Calculated properties

elementary step *SiOC(CF$_3$)(CHC(CF$_3$)(O)) → *hfac + *Si over Ru(0001), hfac: hexafluoroacetylacetonate / rev-vdW-DF2 / O-Si bond length in the transition state (breaking bond): 2.74 Å / magnitude of the TS imaginary frequency with the slab atoms held fixed: 67 cm⁻¹ / net Bader charge on the adsorbate in the activated complex: -0.82 e / ΔZPE‡ (forward): -0.02 eV
amorphous-phase InGaZnO$_4$, O atom (bonded to 1 In, 1 Ga and 2 Zn; to 1 In, 1 Ga and 1 Zn without the defect; 2.59 Å from the defect) at an O vacancy holding two H (charge 0; as two H on metals; the missing O was bonded to 2 Ga and 1 Zn; nearest metals Ga at 1.9 Å, Zn at 2.1 Å, Ga at 2.5 Å, Ga at 3.1 Å and Zn at 3.4 Å) / r²SCAN (remark: not checked against measurements; a learned potential made the glass; with the core hole its sign may differ) / initial-state O 1s binding energy relative to the average for oxygen in the defect-free film: -0.31 eV / initial-state oxygen 1s core-electron binding energy minus that of the same atom without the defect: -0.01 eV
one Cl atom replacing one O atom in amorphous In-Ga-Zn oxide (In:Ga:Zn atomic ratio 1:3:2), nearest neighbors of the original O atom: Ga (1.84 Å), Zn (1.98 Å), Ga (2.01 Å), Zn (2.16 Å), E$_F$ = E$_C$, vs. ½Cl$_2$ and ½O$_2$ / r²SCAN (remark: a learned potential made the glass; not checked against measurements; one site in one model; the ion has left its site, so it's more like an interstitial near a neutral vacancy) / formation energy of the defect in the -1 charge state: 3.75 eV
Al$_7$BN$_8$ [#8], point defect $\mathrm{Sb_{B}}$, alloy with ordered site occupancies / r²SCAN / unpaired electron number in the q = +2 state: 0.0 / unpaired electron number in the q = +1 state: 1 / unpaired electron number in the q = 0 state: 0.0 / unpaired electron number in the q = -2 state: 0.0 / on-site magnetic moment of Sb in the +1 charge state, integrated over the PAW sphere: 0.17 μ_B
AlEt3 adsorbed on hydroxylated monoclinic HfO2(-111), with 2.3 terminal OH and 2.3 bridging OH per nm², 0.76 intact molecules per nm² / RPBE-D3//r²SCAN+rVV10 (remark: not checked against measurements; counts from the monomer, though the vapour can be largely dimers; a bond of the surface opens) / electronic adsorption energy ΔE$_{ads}$, exothermic negative: -1.80 eV
perovskite BaTiO$_3$ with 1 Ga_Ti and 1 Nb_Ti substitutions in 8 formula units, T = 0 K, single domain, strain fixed at the zero-stress geometry, most favorable configuration found, SG Cm, pseudocubic a ≤ b ≤ c / DFT-LDA (remark: the same calculation in r2SCAN+rVV10 missed its lab check; seems to include a switch that may be irreversible; the cell is polar, so this may be a frozen ferroelectric's response) / differential permittivity along b averaged over fields from −1 to +1 MV/cm: 171 / induced polarization along b at 1 MV/cm (stiffer sense): 6.26 μC cm⁻² / b-axis energy storage density (ESD) at 1 MV/cm in the stiffer sense: 2.84 J/cm³ / induced polarization ΔP at E = 1 MV/cm in the more polarizable sense of b: 23.91 μC cm⁻² / volumetric capacitive energy density at 1 MV cm⁻¹ along b, for the field sign giving the larger induced polarization: 2.99 J/cm³
gaseous EtCpH, 10 Pa in 100 Pa of N2, EtCpH: 1-ethylcyclopentadiene / unimolecular rate theory on CCSD(T)//PBE0-D3(BJ) (remark: the same calculation in ωB97M-V missed its lab check on main-group rates; faster routes may be missing) / log10(k$_{max}$ / s⁻¹) for total one-step unimolecular decomposition at 100 °C, with k$_{max}$ an upper bound: -21.9 / log10(k$_{max}$ / s⁻¹) for total one-step unimolecular decomposition at 200 °C, with k$_{max}$ an upper bound: -13.3 / log10(k$_{max}$ / s⁻¹) for total one-step unimolecular decomposition at 300 °C, with k$_{max}$ an upper bound: -7.6 / log10(k$_{max}$ / s⁻¹) for total one-step unimolecular decomposition at 400 °C, with k$_{max}$ an upper bound: -3.7 / temperature at which the upper bound on the total single-step unimolecular decomposition rate constant reaches 0.01 s⁻¹: 455 °C
Mo in place of one Cu atom in the top plane of the Cu(111) surface / rev-vdW-DF2 (remark: magnetic, but relaxed without spin) / height h of Mo above the top atoms of the bare surface: 0.02 Å / displacement Δr of Mo from its nominal lattice site: 0.02 Å / nearest Mo–Cu separation: 2.57 Å / QTAIM charge of Mo: 0.44 e / maximal displacement magnitude among host atoms: 0.05 Å
amorphous In-Ga-Zn oxide (In:Ga:Zn = 3:1:2), O atom (bonded to 2 In and 2 Zn; 2.83 Å from the defect) at an O vacancy holding one H (charge +1; as H on metal; the missing O was bonded to 3 In; nearest metals In at 2.1 Å, In at 2.2 Å, In at 2.6 Å, Zn at 3.3 Å and Zn at 3.5 Å) / r²SCAN (remark: not checked against measurements; a learned potential made the glass; without the cell's charged background, about 0.2 eV higher per unit of positive charge; with the core hole its sign may differ) / initial-state O 1s binding energy relative to the average for oxygen in the defect-free film: -0.20 eV / initial-state oxygen 1s core-electron binding energy minus that of the same atom without the defect: -0.01 eV
polar orthorhombic (Pca21) HfO2 with Yb on 12.5% of the cation sites and compensating vacancies on 3.12% of the O sites, stress-free, one quasi-random Hf28Yb4O62 cell / DFT-LDA / average low-frequency dielectric constant at constant strain: 22.7 / κ along the long axis a (static, fixed strain): 19.5 / static dielectric constant along b at fixed strain: 22.8 / static k value along the polar c axis at fixed strain: 25.6
hafnium zirconate [#7], $\mathrm{C_{O}}$-$\mathrm{Vac_{O}}$ complex, polar orthorhombic phase, Hf and Zr in alternate (001) planes, charge +1, spin 1/2, on the O site with 2 Hf and 2 Zr at a mean 2.19 Å and the O site with 2 Hf and 2 Zr at a mean 2.19 Å, about C1 symmetry, nucleus: Zr with 6 O at 2.06 to 2.28 Å and 1 C at 2.32 Å, 2.32 Å from the atom with the most spin / DD-PBE0 on HSE06 geometries (remark: this charge is never the stable one; the isotropic part is numerically unsure by about 3 MHz; the isotropic part lacks core polarization) / ⁹¹Zr isotropic hyperfine coupling constant: -45.8 MHz
excess Ni atom in non-crystalline Si$_3$N$_4$, charge q = +2, E$_F$ − E$_{VBM}$ = E$_g$/2, mean of the per-cell minimum-energy sites / HSE06 on r²SCAN geometries (remark: not checked against measurements; a learned potential made the glass; the guest binds to a flaw of the glass in some cells) / E$_{sol}$ (ref. free Ni atom): -1.89 eV
Cu$_2$O(100) with 5.6 bridging OH/nm² (model of native copper oxide), reaction [C2H5O]* + Hf(NMe2)4 → NMe2* + [C2H5O]Hf(NMe2)3 (Hf(NMe2)4 = tetrakis(dimethylamido)hafnium) at a full inhibitor layer of ethanol (bound by EtOH + OH* → C2H5O* + H2O; 5.6 per nm²), less one molecule per cell,, supercell area 1.43 nm², p$_{gas}$ = 10 Pa / transition-state theory on optB88-vdW//r²SCAN+rVV10 (remark: not checked against measurements; from a constrained structure, not a true saddle; in the adsorbed product the ligand only bridges to the surface; other bonds change too; with estimated vibrations) / lg(r$_{net}$ / s⁻¹) per site, competing pathways excluded, T = 150 °C: -29.0 / lg(r$_{net}$ / s⁻¹) per site, competing pathways excluded, T = 250 °C: -24.7 / lg(r$_{net}$ / s⁻¹) per site, competing pathways excluded, T = 350 °C: -21.8
AlCl3 adsorbed on AlN(0001) with OH on 3/4 of the top Al atoms and H2O on the remaining 1/4, not dissociated, surface concentration 1.00E14 cm-2 / HSE06-D3//r²SCAN+rVV10 (remark: not checked against measurements; the slab has an unscreened polarization field; the surface is metastable, as it has a lower form; a bond of the surface opens) / ΔE$_{ads}$ relative to ½ Al$_2$Cl$_6$(g): -2.33 eV
diamond cubic elemental silicon [#227], $\mathrm{Pt_{Si}}$-$\mathrm{Vac_{Si}}$ complex, most favourable atomic arrangement for each defect charge / HSE / relaxation volume ΔV$_{rel}$ of the -2 charge state, Fermi energy at the valence band edge: -41.3 Å³ / trace of the relaxation volume tensor for q = -2, E$_F$ at the CBM: -35.7 Å³ / change in formation energy per unit tensile biaxial strain in the (001) plane for charge state -2 with the Fermi level at the valence band maximum: 318 meV/% / lowest slope of formation energy vs. tensile strain among defect orientations, uniaxial stress along [110], charge -2, Fermi level at the valence band maximum: 72 meV/% / upper limit over orientations of the formation energy vs. tensile strain slope, uniaxial stress along [110], charge -2, Fermi energy at the valence band edge: 226 meV/%
wurtzite beryllium monoxide, point defect $\mathrm{Zn_{i}}$ / HSE (remark: a lower state may be missing; a further charge may be stable; this method missed its lab check) / minimum stable charge q$_{min}$: -4 e
gaseous HfCl3(OMe2), name: trichloro(dimethyl ether)hafnium / ωB97M-V//ωB97X-D3(BJ) (remark: not checked against measurements) / adiabatic ionization energy (AIE): 5.58 eV
bare TiN(100), tricarbonyl(2,3-dimethylbutadiene)ruthenium adsorbed on a full inhibitor layer of acetic acid (bound by AcOH → C2H3O2* + ½ H2; 5.6 per nm²), less one molecule per cell,, 1.78 nm² cell / transition-state theory on optB88-vdW//r²SCAN+rVV10 (remark: not checked against measurements; with estimated vibrations) / Arrhenius activation energy for molecular desorption (250 °C): 1.33 eV / lg(k$_{des}$/s⁻¹), molecular desorption, T = 150 °C: 4.4 / lg(k$_{des}$/s⁻¹), molecular desorption, T = 250 °C: 7.4 / lg(k$_{des}$/s⁻¹), molecular desorption, T = 350 °C: 9.5
aqueous half-reaction [Cu(C2H4N4)(H2O)5]²⁺ + e⁻ ⇌ [Cu(C2H4N4)(H2O)2]⁺ + 3 H2O, ligand, in any protonation state: 3-amino-1,2,4-triazole / ωB97M-V/SMD//B3LYP-D4 with 12 explicit outer waters (remark: the method's mean absolute error on like measurements is 0.19 V; a structure keeps a stray imaginary mode) / standard half-cell reduction potential versus SHE: 0.25 V
4H-SiC [P63mc], interstitial W, 4H polytype, neutral, 1e20 defects/cm³, averaged over directions / HSE06 (partly with r²SCAN force constants) + T-matrix and Boltzmann transport (remark: the same calculation in r2SCAN missed its lab check; from a small supercell, whose images affect the defect strongly) / lattice thermal conductivity at 300 K with a boundary scattering length of 20 nm: 19.9 W m-1 K-1 / lattice thermal conductivity at 300 K with a boundary scattering length of 100 nm: 34.4 W m-1 K-1 / lattice thermal conductivity at 300 K with a boundary scattering length of 1000 nm: 50.0 W m-1 K-1
hydrogenated amorphous silicon-carbon alloy (a-SiC:H) with 42 at.% H (model composition Si$_{40}$C$_{44}$H$_{60}$), one CO2 molecule, site of lowest insertion energy in one supercell, nearest atom of the unperturbed glass 2.49 Å from its center, tightest contact O–H 2.32 Å, thermal motion neglected / r²SCAN+rVV10 (remark: the glass is a bond-switching model; for the intact gas, which may also react with the glass) / 7th highest harmonic frequency of the guest (host atoms fixed): 100 cm⁻¹ / 8th highest harmonic frequency of the guest (host atoms fixed): 80 cm⁻¹ / 9th highest harmonic frequency of the guest (host atoms fixed): 60 cm⁻¹
α-cristobalite SiO$_2$(101) with 4.9 single Si-OH groups per nm², reaction O-H* + AlMe2(OiPr) → O-AlMe(OiPr)* + CH4 (first ligand exchange), lateral cell area of 1.63 nm² / ωB97M-V//r²SCAN+rVV10 with a CCSD(T) cluster correction (remark: r2SCAN+rVV10 missed its lab check on barriers) / E$_a$ from the adsorbed state: 0.70 eV / energy of the transition state above the separated reactants: -0.89 eV / barrier for the back reaction of the adsorbed products: 2.49 eV
the reaction CH3OH* + F* → CH3O* + HF* on Mo(110) / harmonic transition-state theory on RPBE//rev-vdW-DF2 / log10(k$_{rev}$/s⁻¹) at 300 °C, per site at unit coverages: 9.5
amorphous In2O3, O atom (bonded to 4 In at 2.06 to 2.52 Å), defect-free, quenched sample 4 / r²SCAN (remark: such values missed their lab check; a learned potential made the glass; the sign means little, as η is near 1) / C_Q(¹⁷O): 3.37 MHz / EFG tensor asymmetry: 0.93
AlMe2(OiPr) adsorbed on hydroxylated wurtzite ZnO(10-10), with 3.0 terminal OH, 3.0 bridging OH and 3.0 H2O per nm², 0.75 intact molecules per nm² / rev-vdW-DF2//r²SCAN+rVV10 (remark: not checked against measurements; counts from the monomer, though the vapour can be largely dimers) / electronic adsorption energy ΔE$_{ads}$, exothermic negative: -1.85 eV
RhSi [P213], Rh on Si's site / r²SCAN / relaxation volume V$_{rel}$ calculated with a supercell of 216 lattice sites: 6.0 Å³ / minimum interatomic distance between the defect atom and Rh: 2.66 Å / Bader charge of the Rh defect atom: -0.25 e
oxygen vacancy near the Al$_2$O$_3$/Ge(001) interface, 0.4 Å into the amorphous Al2O3 from interface 1, the upper (001) face of Ge against Al2O3, total charge 0, reaction: among the atoms of the O vacancy + H2, a step that breaks Ge-H, Ge-H and Al-O and forms Ge-H, Ge-H, Ge-O, O-Al, Al-O and Al-H / r²SCAN+rVV10 (remark: one path at one site in one model; a more direct path may be much lower; not checked against measurements) / forward energy barrier: 1.13 eV / backward barrier: 0.72 eV
Zn$_3$Y [#62], r2SCAN-relaxed structure, b < a < c / r²SCAN+SOC + Boltzmann transport with a constant mean free path (remark: the same calculation in r2SCAN missed its lab check) / ordinary R$_H$ (B ∥ a, B → 0, 295 K): 2.19 ×10⁻¹⁰ m³/C / low-field ordinary Hall constant at 295 K for a field applied along the b direction (positive if hole-like): 1.81 ×10⁻¹⁰ m³/C / 295 K low-field ordinary Hall coefficient (B along c, electrons negative, holes positive): 5.89 ×10⁻¹⁰ m³/C / direction-averaged ordinary low-field Hall coefficient R$_H$ at 295 K (negative for electrons): 3.30 ×10⁻¹⁰ m³/C
gas-phase dissociation SiMe3(nBu) → SiMe3 + nBu / PBE0-D3(BJ)//ωB97X-D3(BJ) (remark: not checked against measurements) / BDE(0 K): 3.63 eV
gallium mononitride [#186], B on Ga's site at the threading mixed (a+c) dislocation, 1/3⟨11-23⟩(1$\bar{1}$00) slip system, dislocation line along [0001], lowest-energy core configuration found, 1 defect per 10.4 Å of dislocation length / dielectric-dependent r²SCAN hybrid on r²SCAN geometries (remark: the same calculation in r2SCAN missed its lab check in Si; may not be converged with the cell's size) / binding energy to the dislocation in charge state 0 (positive = attractive): 2.77 eV
a-In–Ga–Zn–O with cation ratio In:Ga:Zn = 1:4:1, H atom (neighbours Ga at 1.56 Å (which has 3 O); nearest O at 2.56 and 2.59 Å) at an O vacancy holding one H (charge -1; as H on metal; the missing O was bonded to 1 In and 2 Ga; nearest metals Ga at 1.4 Å, In at 1.9 Å, Ga at 2.1 Å, In at 3.4 Å and Ga at 3.5 Å) / HSE06 on r²SCAN geometries (remark: such values missed their lab check, which had only other elements; a learned potential made the glass; metals trap two of the electrons, and in HSE06 such forms are almost never as stable as charge +1) / ²H NMR quadrupolar coupling parameter C_Q: 0.075 MHz / EFG tensor asymmetry: 0.08
Si$_{36}$O$_{75}$H$_6$ model of amorphous SiO$_2$ with a 1:6 OH-to-Si ratio, one H2O molecule, site of lowest insertion energy in one supercell, nearest atom of the unperturbed glass 2.56 Å from its center, tightest contact O–H 1.72 Å, thermal motion neglected / r²SCAN+rVV10 (remark: the glass is a bond-switching model) / 7th highest harmonic frequency of the guest (host atoms fixed): 200 cm⁻¹ / 8th highest harmonic frequency of the guest (host atoms fixed): 160 cm⁻¹ / 9th highest harmonic frequency of the guest (host atoms fixed): 150 cm⁻¹